DFT results

According to r2SCAN+U, Co3V2O8 (Cmc21) has an average QTAIM atomic volume of Co of 8.8 Å³, an average QTAIM atomic volume of V of 7.5 Å³ and an average QTAIM atomic volume of O of 12.8 Å³.
According to r2SCAN+U, HoCoB5O10 (P2_1/c) has an average QTAIM atomic volume of Ho of 12.7 Å³, an average QTAIM atomic volume of Co of 9.7 Å³, an average QTAIM atomic volume of B of 1.3 Å³ and an average QTAIM atomic volume of O of 12.2 Å³.
According to r2SCAN+rVV10, C30H26N12S2 (P-1) has an average QTAIM atomic volume of C of 9.2 Å³, an average QTAIM atomic volume of H of 5.8 Å³, an average QTAIM atomic volume of N of 17.3 Å³ and an average QTAIM atomic volume of S of 30.5 Å³.
At the r2SCAN+rVV10 level, C14H12Cl2N2 (P21/c) shows an average QTAIM atomic volume of C of 10.2 Å³, an average QTAIM atomic volume of H of 6.2 Å³, an average QTAIM atomic volume of N of 12.9 Å³ and an average QTAIM atomic volume of Cl of 28.6 Å³.
At the r²SCAN level, CuAg2Au2Zn (Pmc21) shows an average QTAIM atomic volume of Cu of 12.1 Å³, an average QTAIM atomic volume of Ag of 16.1 Å³, an average QTAIM atomic volume of Au of 19.4 Å³ and an average QTAIM atomic volume of Zn of 11.9 Å³.
At the r²SCAN level, Ti2Ge (P4/nmm) shows an average QTAIM atomic volume of Ti of 12.3 Å³ and an average QTAIM atomic volume of Ge of 24.5 Å³.
According to r²SCAN, LaNiC2 (lanthanum nickel carbide) (Cc) has an average QTAIM atomic volume of La of 19.7 Å³, an average QTAIM atomic volume of Ni of 13.1 Å³ and an average QTAIM atomic volume of C of 11.1 Å³.
At the r²SCAN level, LiSr2ScB4O10 (P2_1/c) shows an average QTAIM atomic volume of Li of 3.2 Å³, an average QTAIM atomic volume of Sr of 16.7 Å³, an average QTAIM atomic volume of Sc of 8.2 Å³, an average QTAIM atomic volume of B of 1.5 Å³ and an average QTAIM atomic volume of O of 14.9 Å³.
According to r²SCAN, LaYGa2 (P4/mmm) has an average QTAIM atomic volume of La of 24.7 Å³, an average QTAIM atomic volume of Y of 17.2 Å³ and an average QTAIM atomic volume of Ga of 28.4 Å³.
At the r²SCAN level, MgNi2In2 (P21/m) shows an average QTAIM atomic volume of Mg of 6.2 Å³, an average QTAIM atomic volume of Ni of 18.1 Å³ and an average QTAIM atomic volume of In of 21.7 Å³.
At the r²SCAN level, Ba4Pd2Cu (Cm) shows an average QTAIM atomic volume of Ba of 35.7 Å³, an average QTAIM atomic volume of Pd of 37.0 Å³ and an average QTAIM atomic volume of Cu of 36.1 Å³.
At the r²SCAN level, Ba2CuGa (P2_1/m) shows an average QTAIM atomic volume of Ba of 33.7 Å³, an average QTAIM atomic volume of Cu of 28.9 Å³ and an average QTAIM atomic volume of Ga of 35.3 Å³.
According to r²SCAN, BaCm2O4 (Pnma) has an average QTAIM atomic volume of Ba of 23.0 Å³, a Bader basin volume averaged over Cm sites of 17.6 Å³ and an average QTAIM atomic volume of O of 14.9 Å³.
According to r²SCAN, ScTa6C3S6 (C2/m) has an average QTAIM atomic volume of Sc of 10.3 Å³, an average QTAIM atomic volume of Ta of 11.7 Å³, an average QTAIM atomic volume of C of 11.8 Å³ and an average QTAIM atomic volume of S of 23.3 Å³.
At the r2SCAN+U level, GaCrVO6 (P4_2nm) shows an average QTAIM atomic volume of Ga of 6.8 Å³, an average QTAIM atomic volume of Cr of 6.8 Å³, an average QTAIM atomic volume of V of 6.2 Å³ and an average QTAIM atomic volume of O of 11.2 Å³.
At the r²SCAN level, Na3Zn2PdO6 (C2/m) shows an average QTAIM atomic volume of Na of 7.6 Å³, an average QTAIM atomic volume of Zn of 8.8 Å³, an average QTAIM atomic volume of Pd of 10.8 Å³ and an average QTAIM atomic volume of O of 12.9 Å³.
At the r2SCAN+rVV10 level, Tl2HfSnS5 (Cmc2_1) shows an average QTAIM atomic volume of Tl of 28.9 Å³, an average QTAIM atomic volume of Hf of 13.0 Å³, an average QTAIM atomic volume of Sn of 18.0 Å³ and an average QTAIM atomic volume of S of 29.0 Å³.
According to r2SCAN+rVV10, C9H9NO2S (P-1) has an average QTAIM atomic volume of C of 10.3 Å³, an average QTAIM atomic volume of H of 6.1 Å³, an average QTAIM atomic volume of O of 19.1 Å³, an average QTAIM atomic volume of N of 21.1 Å³ and an average QTAIM atomic volume of S of 6.9 Å³.
According to r²SCAN, SnTa3(PO4)6 (R3) has an average QTAIM atomic volume of Sn of 9.3 Å³, an average QTAIM atomic volume of Ta of 9.4 Å³, an average QTAIM atomic volume of P of 2.7 Å³ and an average QTAIM atomic volume of O of 16.4 Å³.
At the r2SCAN+rVV10 level, Ca3MgBr6Cl2 (C2/m) shows an average QTAIM atomic volume of Ca of 13.5 Å³, an average QTAIM atomic volume of Mg of 6.0 Å³, an average QTAIM atomic volume of Br of 39.0 Å³ and an average QTAIM atomic volume of Cl of 34.7 Å³.
According to r2SCAN+rVV10, SnSb3 (Pmm2) has an average QTAIM atomic volume of Sn of 26.4 Å³ and an average QTAIM atomic volume of Sb of 30.4 Å³.
At the r2SCAN+rVV10 level, C5H5N2NaO4 (P-1) shows an average QTAIM atomic volume of Na of 8.4 Å³, an average QTAIM atomic volume of C of 9.3 Å³, an average QTAIM atomic volume of O of 17.1 Å³, an average QTAIM atomic volume of N of 14.1 Å³ and an average QTAIM atomic volume of H of 4.2 Å³.
At the r²SCAN level, BaGa2Al4 (Cmmm) shows an average QTAIM atomic volume of Ba of 26.6 Å³, an average QTAIM atomic volume of Ga of 27.2 Å³ and an average QTAIM atomic volume of Al of 16.6 Å³.
At the r²SCAN level, UZrS3 (Pnma) shows an average QTAIM atomic volume of U of 19.6 Å³, an average QTAIM atomic volume of Zr of 13.8 Å³ and an average QTAIM atomic volume of S of 22.8 Å³.
At the r²SCAN level, Ca2CoC (I-42d) shows an average QTAIM atomic volume of Ca of 19.3 Å³, an average QTAIM atomic volume of Co of 31.2 Å³ and an average QTAIM atomic volume of C of 18.5 Å³.
At the r2SCAN+U level, Mn3FeCr8O16 (Cm) shows an average QTAIM atomic volume of Mn of 11.8 Å³, an average QTAIM atomic volume of Fe of 11.6 Å³, an average QTAIM atomic volume of Cr of 7.7 Å³ and an average QTAIM atomic volume of O of 12.0 Å³.
According to r²SCAN, Cs3HSe2O8 (C2/c) has an average QTAIM atomic volume of Cs of 35.9 Å³, an average QTAIM atomic volume of H of 1.2 Å³, an average QTAIM atomic volume of Se of 8.7 Å³ and an average QTAIM atomic volume of O of 18.5 Å³.
At the r2SCAN+rVV10 level, Mg4SiTe6 (Cc) shows an average QTAIM atomic volume of Mg of 7.8 Å³, an average QTAIM atomic volume of Si of 14.4 Å³ and an average QTAIM atomic volume of Te of 50.5 Å³.
At the r²SCAN level, Ce4O4S3 (Pbam) shows an average QTAIM atomic volume of Ce of 17.3 Å³, an average QTAIM atomic volume of O of 13.0 Å³ and an average QTAIM atomic volume of S of 26.2 Å³.
According to r2SCAN+rVV10, Ba5Au2N2 (C2/m) has an average QTAIM atomic volume of Ba of 35.6 Å³, an average QTAIM atomic volume of Au of 38.9 Å³ and an average QTAIM atomic volume of N of 23.1 Å³.
At the r²SCAN level, La2Rh4ZnGa3 (P-4m2) shows an average QTAIM atomic volume of La of 21.2 Å³, an average QTAIM atomic volume of Rh of 21.4 Å³, an average QTAIM atomic volume of Zn of 14.5 Å³ and an average QTAIM atomic volume of Ga of 15.0 Å³.
At the r²SCAN level, MgFe4Rh5 (P4/mmm) shows an average QTAIM atomic volume of Mg of 5.2 Å³, an average QTAIM atomic volume of Fe of 10.3 Å³ and an average QTAIM atomic volume of Rh of 18.1 Å³.